{"compound": "Ra2PbO4", "space_group": "I4/mmm", "method": "DFT-r2SCAN", "E(VB) − E(VB−1) [eV]": 0.05}
{"compound": "tetragonal Hf₂CN", "space_group": "P4/mmm", "method": "DFT-r2SCAN", "R at λ = 450 nm [%]": 20, "R at λ = 550 nm [%]": 34, "R at λ = 633 nm [%]": 59, "R at λ = 650 nm [%]": 64}
{"compound": "HfNbB4", "space_group": "Immm", "method": "DFT-r2SCAN", "CIELAB lightness": 78, "redness (a*)": 3, "CIE b*": 9, "metric chroma C*_ab": 10}
{"compound": "NdCo2Ge2", "space_group": "I4/mmm", "method": "DFT-r2SCAN", "remark": "4f levels left out", "calculated electronic band gap [eV]": 0.00}
{"compound": "Sc2ZrFe", "space_group": "Imm2", "method": "DFT-r2SCAN", "Sc 3d PDOS at E_F (states/eV/Sc atom)": 0.83, "Zr 4d PDOS at E_F (states/eV/Zr atom)": 0.86, "Fe 3d PDOS at E_F (states/eV/Fe atom)": 0.72}
{"compound": "monoclinic Cs₂UCl₂F₄", "space_group": "C2/m", "method": "r2SCAN+U shifted to the HSE06 gap", "principal refractive index at 589 nm (axis inclined 24° to c)": 1.55, "RI at 589 nm (along b)": 1.57, "refractive index at 589 nm for light polarized at 20° to a": 1.61}
{"compound": "orthorhombic Ag₂CdGeTe₂Se₂", "space_group": "Fmm2", "method": "DFT-HSE06", "calculated smallest direct gap [eV]": 0.48, "calculated E_g (with SOC) [eV]": 0.38, "calculated lowest direct bandgap including spin-orbit interaction [eV]": 0.38}
{"compound": "orthorhombic SrAg₂ZnGa", "space_group": "Imm2", "method": "DFT-r2SCAN", "unsigned quadrupole coupling constant (QCC) of Zn [MHz]": 5.56, "Zn NQR frequency ν_NQR (highest line) [MHz]": 1.65, "EFG V_zz (Ga) [×10²¹ V/m²]": 2.90, "EFG asymmetry (Ga)": 0.86, "unsigned quadrupole coupling constant (QCC) of Ga [MHz]": 12.0, "Ga NQR frequency ν_NQR (highest line) [MHz]": 6.69}
{"compound": "monoclinic Ca₂La₂MgTi₃O₁₂", "space_group": "P2₁/c", "method": "DFT-r2SCAN", "unsigned quadrupole coupling constant (QCC) of La [MHz]": 55.5, "La NQR frequency ν_NQR (highest line) [MHz]": 10.8, "EFG V_zz (Mg) [×10²¹ V/m²]": 2.70, "EFG asymmetry (Mg)": 0.10, "unsigned quadrupole coupling constant (QCC) of Mg [MHz]": 13.0, "Mg NQR frequency ν_NQR (highest line) [MHz]": 3.89}
{"compound": "orthorhombic Rb₂CdH₄", "space_group": "Pnma", "method": "DFT-r2SCAN", "m_h* along a [m_e]": 1.3, "effective mass of holes in the b direction [m_e]": 2.5, "hole effective mass along the c axis [m_e]": 5.4}
{"compound": "monoclinic Ba₆BiTe₂I₃", "space_group": "C2/m", "method": "r2SCAN+rVV10", "density of states at the Fermi level with spin-orbit coupling [per eV per atom]": 0.38}
{"compound": "monoclinic SnBiAs", "space_group": "C2/m", "method": "r2SCAN+rVV10", "ε″ (interband, 3 eV)": 20, "ε″ (interband, 5 eV)": 8.2}
{"compound": "Ca2Au7Al12", "space_group": "P-3", "method": "DFT-r2SCAN", "Fermi-level density of states [per eV per atom]": 0.34}
{"compound": "monoclinic Mg₂Pd₃As₂", "space_group": "C2/m", "method": "DFT-r2SCAN", "ε″ (interband, 0.5 eV)": 44, "ε″ (interband, 0.75 eV)": 41, "ε″ (interband, 1 eV)": 30, "ε″ (interband, 1.25 eV)": 22, "ε″ (interband, 1.5 eV)": 18, "ε″ (interband, 2 eV)": 14}
{"compound": "monoclinic Ba₃Mg₄In₂", "space_group": "C2/m", "method": "DFT-r2SCAN", "Fermi-level density of states [per eV per atom]": 0.78}
{"compound": "orthorhombic Hf₃Zr₆O", "space_group": "Cmc2₁", "method": "DFT-r2SCAN", "B_0 [GPa]": 114}
{"compound": "trigonal SrScNpO₆", "space_group": "P3̄1c", "method": "r2SCAN shifted to the HSE06 gap + SOC", "energy at which direct absorption first reaches 1 per micrometre [eV]": 2.89, "calculated absorption onset energy minus bandgap [eV]": 0.02, "energy at which direct absorption first reaches 10 per micrometre [eV]": 4.03, "direct absorption coefficient at 589 nm [per μm]": 0.00, "theoretical maximum power conversion efficiency of a 0.5 μm thick solar cell from direct absorption [%]": 5.5}
{"compound": "monoclinic Mn₂Pd₆Sb", "space_group": "C2/m", "method": "DFT-r2SCAN", "maximum local spin magnetic moment μ_spin within a sphere [μB]": 4.11}
{"compound": "KPbInBr6", "space_group": "P-31c", "method": "r2SCAN+rVV10", "calculated smallest direct gap [eV]": 3.23, "calculated E_g (with SOC) [eV]": 3.05}
{"compound": "tetragonal BaMgCu", "space_group": "I4/mmm", "method": "DFT-r2SCAN", "plasma energy ħω_p [eV]": 3.68, "root mean square (RMS) electron velocity on the Fermi surface [×10⁵ m/s]": 4.49, "product of electrical resistivity ρ and carrier mean free path λ [×10⁻¹⁶ Ω m²]": 17.9, "smallest intraband plasma frequency [eV]": 2.82, "largest intraband plasma frequency [eV]": 4.04, "electrical resistivity times electron mean free path (ρ·λ) for transport along the best axis [×10⁻¹⁶ Ω m²]": 15.1}
{"compound": "tetragonal Ti₂Co₂Pt₂ZnAl", "space_group": "P4̄m2", "method": "DFT-r2SCAN", "C11 [GPa]": 322, "C12 [GPa]": 82.8, "C13 [GPa]": 156, "C33 [GPa]": 247, "C44 [GPa]": 124, "C66 [GPa]": 47.4}
{"compound": "tetragonal Cr₂CoIr", "space_group": "I4/mmm", "method": "DFT-r2SCAN", "average atomic basin volume of chromium from Bader analysis [Å³]": 10.2, "average atomic basin volume of cobalt from Bader analysis [Å³]": 11.7, "average atomic basin volume of iridium from Bader analysis [Å³]": 19.0}
{"compound": "monoclinic LiTlNpCl₅", "space_group": "C2/c", "method": "r2SCAN+rVV10", "m*_DOS (electrons) [m_e]": 21, "effective conduction band density of states (300 K) [per cm³]": 2.3e+21, "ΔE to next CB (same spin) [eV]": 0.08, "hole mass [m_e]": 35, "valence-band density-of-states effective mass [m_e]": 16, "N_v at room temperature [per cm³]": 1.6e+21}
{"compound": "tetragonal Sr₂MgRh₃As₄", "space_group": "P4̄m2", "method": "DFT-r2SCAN", "resistivity–mean free path product along the worst axis [×10⁻¹⁶ Ω m²]": 46.7}